Simulation summary

Compound	Space group	Case	Functional	Volumetric strain [%]
tetragonal Si₂CGe	P4̄m2	P = 10 GPa	DFT (r2SCAN)	-6.771
tetragonal AlBN₂	P4̄m2	P = 7.5 GPa	DFT (r2SCAN)	-2.561
CuCrSe2	R3m	at 10 GPa	DFT (r2SCAN)	-9.277
rhombohedral tungsten molybdenum oxide (WMoO₆)	R3m	P = 4 GPa	hybrid DFT (HSE06)	-2.647
rhombohedral Zr₂CO	R3̄m	P = 4 GPa	DFT (r2SCAN)	-1.819
rhombohedral magnesium hafnium nitride (MgHfN₂)	R3̄m	P = 7.5 GPa	DFT (r2SCAN)	-3.411
tetragonal mercury zinc selenide (HgZnSe₂)	P4̄m2	P = 6 GPa	DFT (r2SCAN)	-8.194
trigonal K₆O₂S	P3̄1m	P = 1.5 GPa	hybrid DFT (HSE06)	-7.272
orthorhombic strontium copper oxide (SrCu₂O₃)	Cmmm	P = 10 GPa	DFT-PBEsol	-9.117
tetragonal cobalt hafnium silicide (Co₂HfSi₂)	I4/mmm	P = 4 GPa	DFT-PBEsol	-1.842
AlN	P42/mnm	at 3 GPa	DFT (r2SCAN)	-1.461
InHf₂C MAX phase	-	P = 16 GPa	DFT (r2SCAN)	-8.976